Calculated properties

| compound | case | method | remark | result |
|---|---|---|---|---|
| added fluorine atom in amorphous W2C | in one cell, at the most stable site, with nearby atoms W 2.21, W 2.25, W 2.39, C 2.50, W 2.62, W 2.79 Å away, without zero-point energy | RPBE on rescaled r²SCAN geometries | not checked against measurements; a most stable site has a host atom moved to another place, and a lower one may have been missed; a learned potential made the glass | solution energy at the most stable site (per atom, from F2 gas) -1.15 eV |
| added helium atom in amorphous Ru50Ta50 | averaged over structural models, ZPE neglected | r2SCAN meta-GGA | not checked against measurements; a site's energy may be too low, if the glass itself settled; a learned potential made the glass | solution energy at the most stable site (per atom, from He gas) 2.69 eV |
| added carbon atom in amorphous Ru72B28 | one supercell, lowest-energy site, neighbors Ru 2.01, Ru 2.02, Ru 2.04, Ru 2.08, Ru 2.09, Ru 2.28 Å, no zero-point energy | RPBE on rescaled r²SCAN geometries | not checked against measurements; a learned potential made the glass | solution energy at the most stable site (per atom, from diamond) 0.26 eV |
| added chlorine atom in amorphous Ir45Ta55 | averaged over structural models, ZPE neglected | PBEsol on rescaled r²SCAN geometries | not checked against measurements; the glass itself settled at a site, which makes this unsure; a most stable site has a host atom moved to another place, and a lower one may have been missed; a site's energy may be too low, if the glass itself settled; a learned potential made the glass | solution energy at the most stable site (per atom, from Cl2 gas) 0.56 eV |
| added oxygen atom in amorphous NbN | single cell, most stable site, neighbours Nb 2.09, 2.17, 2.19, 2.26, 2.35 Å, no ZPE | PBEsol on rescaled r²SCAN geometries | not checked against measurements; a cell of the glass isn't fully settled; a learned potential made the glass | solution energy at the most stable site (per atom, from triplet O2 gas) -4.03 eV |
| added chlorine atom in amorphous Ti35Si22N43 | single structural model, most stable position, neighboring titanium atoms at 2.45, 2.55, 2.61 and 2.70 Å, no zero-point correction | PBEsol on rescaled r²SCAN geometries | not checked against measurements; a site's energy may be too low, if the glass itself settled; a most stable site has a host atom moved to another place, and a lower one may have been missed; a learned potential made the glass | solution energy at the most stable site (per atom, from Cl2 gas) -1.25 eV |
| an extra O atom in amorphous Ru50Zr50 | mean over cells, without zero-point energy | PBEsol on rescaled r²SCAN geometries | not checked against measurements; a most stable site has a host atom moved to another place, and a lower one may have been missed; a learned potential made the glass | solution energy at the most stable site (per atom, from triplet O2 gas) -4.79 eV |
| added sulfur atom in amorphous Ti35Si22N43 | single structural model, most stable position, neighboring titanium atoms at 2.43, 2.55, 2.58 and 2.61 Å, no zero-point correction | RPBE on rescaled r²SCAN geometries | not checked against measurements; a site's energy may be too low, if the glass itself settled; a learned potential made the glass | solution energy at the most stable site (per atom, from triplet S2 gas) -2.42 eV |
| added nitrogen atom in amorphous Ta75Si25 | one supercell, lowest-energy site, neighbors Ta 2.12, Ta 2.13, Ta 2.16, Ta 2.17, Ta 2.25, Ta 2.38 Å, no zero-point energy | PBEsol on rescaled r²SCAN geometries | not checked against measurements; the glass itself settled at a site, which makes this unsure; a most stable site has a host atom moved to another place, and a lower one may have been missed; a learned potential made the glass | solution energy at the most stable site (per atom, from N2 gas) -3.36 eV |
| an extra F atom in amorphous W4N | mean over cells, without zero-point energy | PBEsol on rescaled r²SCAN geometries | not checked against measurements; a most stable site has a host atom moved to another place, and a lower one may have been missed; the glass itself settled at a site, which makes this unsure; a cell of the glass isn't fully settled; a learned potential made the glass | solution energy at the most stable site (per atom, from F2 gas) -2.06 eV |